Computed values

crystal  symmetry  case  theory  result
Na2MoBr6  R-3  -4.5% uniaxial strain along [11-20]  rVV10  calculated band gap 0.00 eV
ZnCl₂  P4₂/nmc  -  HLE17  calculated band gap 5.18 eV
ZrRuPtZn  Pmmm  -  WC  density of states within about 0.2 eV of the Fermi energy 0.176 states/eV per atom; mean Fermi velocity ⟨vF⟩ 5.512 10⁵ m/s
Ag2GaAlSe4  I-42m  -  HSE06 hybrid DFT  E_form -0.64 eV/atom
AgBO2  I-42d  -  DFT (PBEsol)  elastic modulus C33 269.6 GPa; elastic modulus C44 94.17 GPa; polycrystalline Poisson's ratio ν (Hill average) 0.323; longitudinal wave speed cL in a polycrystal 6.831 km s⁻¹; transverse elastic wave velocity in the polycrystal 3.493 km s⁻¹; ΘD (elastic) 557.4 K
MgNaAsO₄  I4̄  at 20 GPa  HISS  calculated lowest direct bandgap 7.266 eV
GaCdPSe  R3m  -  GAM  lowest optical phonon frequency at Γ (imaginary shown as negative) 55.30 cm^-1
In₄PBi₂Sb  P4̄m2  -  optB88-vdW  E_form -0.01 eV/atom